Simulation summary

compound, system, method, remark, result
H/Si(001)-(2×1) (fully covered apart from the reacting sites), "band of the umbrella of SiH3 bonded to Si (one mode per cell) at the reacting site after the step Si2H6(g) → Si2H5* + H* (at the two atoms of one dimer (bare Si and bare Si)), simulation cell of 2.4 nm²", rev-vdW-DF2, not checked against measurements; the product may have lower forms, out-of-plane IR intensity per cell 5.7 km/mol
β-Si3N4(0001) with 6.0 NH2 and 6.0 NH per nm², "band of the C-H stretch of CH3 bonded to N (mixed with the symmetric C-H stretch of CH3 bonded to N; the 3rd highest in wavenumber of 3 such; 2 modes per cell) at the reacting site after the step N-H* + Hf(NMe2)4 → N-Hf(NMe2)3* + HNMe2, 1.5 nm² cell", rev-vdW-DF2, not checked against measurements; the product may have lower forms, out-of-plane IR intensity per cell 6.0 km/mol
clean (0001) surface of ruthenium, "band of the C-C stretch of CH bonded to two C and Ru (mixed with the bend of CH bonded to two C and Ru; the highest in wavenumber of 4 such; 2 modes per cell) at the reacting site after the step aniline → NHPh* + H* (aniline dissociates at a bond to H), simulation cell of 1.0 nm²", PBEsol, not checked against measurements; the product may have lower forms, out-of-plane IR intensity per cell 1.4 km/mol
"hydroxylated α-Al2O3(0001), with 15.3 bridging OH per nm²", "band of the symmetric Si-H stretch of SiH3 bonded to O (one mode per cell) at the reacting site after the step O-H* + SiH3(NSi2H6) → O-SiH3* + disilazane, 1.4 nm² cell", PBEsol, not checked against measurements; the product may have lower forms, out-of-plane IR intensity per cell 23 km/mol
α-cristobalite SiO2(101) with 4.9 Si-CH3 per nm², "band of the antisymmetric C-H stretch of CH3 bonded to Si (16 modes per cell), simulation cell of 1.6 nm²", PBEsol, "not checked against measurements; rough, from few k-points", "I_IR per cell (in-plane, x + y) 83 km/mol"
4H-SiC(000-1):H (1 H per top C), "band of the bend of CH bonded to three Si (mixed with the antisymmetric Si-C stretch of CH bonded to three Si; 11 modes per cell), simulation cell of 1.0 nm²", PBEsol, not checked against measurements, out-of-plane IR intensity per cell 0.0 km/mol
"Co(0001), with a full layer of H in fcc hollows", "band of the in-plane vibration of H bonded to three Co (the 2nd highest in wavenumber of 4 such; 19 modes per cell), 0.8 nm² cell", rev-vdW-DF2, not checked against measurements, out-of-plane IR intensity per cell 0.8 km/mol
"Ge(100)-(2×1), with one OH and one H on each dimer, and every OH on the same side of the row", "band of the Ge-O stretch of O bonded to Ge and Hf (mixed with the Hf-O stretch of O bonded to Ge and Hf; the higher in wavenumber of 2 such; one mode per cell) at the reacting site after the step O-H* + Hf(NMe2)4 → O-Hf(NMe2)3* + HNMe2, 1.3 nm² cell", rev-vdW-DF2, not checked against measurements; the product may have lower forms, out-of-plane IR intensity per cell 220 km/mol